Computed values

Rb2YScSe4 (space group P2/m), +1.2% uniaxial strain along [001]; evGW@r2SCAN; calculated energy band gap: 3.79 eV
NaZn2GaO4 (space group I-42m), +2% equibiaxial strain in (110); HSE12; calculated energy band gap: 3.79 eV
Cu3TaS2Te2 (space group Cmm2), at 4 GPa; DFT-HSE06; calculated energy band gap: 1.78 eV
NiTa2O6 (space group P42/mnm); HSE12; calculated energy band gap: 4.88 eV
HgZn3SeTe3 (space group Pmm2), shear strain of +1.12% between the [100] and [010] directions; TASK; calculated energy band gap: 1.42 eV
FeAl2 (space group Fmmm); optB86b-vdW+SOC; calculated energy band gap: 0.00 eV
CsRbH4N2 (space group Pm); HSE12; calculated energy band gap: 3.79 eV
beta-BaHfP2O8; DFT-HSE06; calculated energy band gap: 6.29 eV
BaMgH2O2At2 (space group Cm); DSH; calculated energy band gap: 4.43 eV
BaAg2Si2 (space group I4/mmm), +2% equibiaxial strain in (110); BEEF-vdW; calculated energy band gap: 0.00 eV
mercury peroxide (space group Pa-3), at 5 gigapascals; WC; calculated energy band gap: 0.00 eV
indium disilicate (space group C2/m); DFT (LDA); calculated energy band gap: 3.06 eV
ScPtAu (space group I4mm); DFT-HSE06; calculated energy band gap: 0.00 eV
InGaP2 (space group P3m1); HSE06@PBE; calculated energy band gap: 1.40 eV [experiment: InGaP2 (phase not stated): band gap = 1.8 eV]
WMo3Ru4 (space group P-6m2); HISS; calculated energy band gap: 0.00 eV
In2S2Se (space group Imm2); DFT-HSE06; calculated energy band gap: 1.21 eV
Hf3TaRh2 (space group P4/mmm); DFT-HSE06; calculated energy band gap: 0.00 eV
Sn3Si5GeC3 (space group Cm); HISS+SOC; calculated energy band gap: 0.68 eV
YPt2Ga3 (space group P6/mmm); MS0; calculated energy band gap: 0.00 eV
Ta2W3Ti4 (space group P-3m1); HISS; calculated energy band gap: 0.00 eV
Cs2AgAuTiS4 (space group C222); PBEsol+DMFT; calculated energy band gap: 1.42 eV
Ga2Al3As5 (space group I-4m2); DD-PBE0+SOC; calculated energy band gap: 1.78 eV
β-MoB (space group Cmcm), +3.6% biaxial strain in the (100) plane; DFT-HSE06; calculated energy band gap: 0.00 eV [experiment: unstrained MoB (β, Cmcm): band gap = 0 eV (metallic, no gap)]
CsZnAs (space group C2/m), at 1 GPa; r2SCAN0; calculated energy band gap: 2.72 eV
CaPd2PAs (space group I4mm); PBEsol+DMFT; calculated energy band gap: 0.00 eV
Li2PdH4 (space group I4/mmm); DFT (LDA); calculated energy band gap: 1.18 eV
MgZn2As2 (space group P-3m1); DFT (LDA); calculated energy band gap: 0.00 eV
Ta2NbAl9 (space group Fmmm); DFT-PBEsol; calculated energy band gap: 0.00 eV
K2BaSrI6 (space group R3), -1% equibiaxial strain in (0001); r2SCAN0; calculated energy band gap: 6.16 eV
SrCrF6 (space group P312); DFT-HSE06; calculated energy band gap: 3.21 eV
Ba2MgV2O8 (space group R-3m); DD-r2SCANH; calculated energy band gap: 6.54 eV
Mg2SeTe (space group P4/mmm); DFT-HSE06; calculated energy band gap: 1.43 eV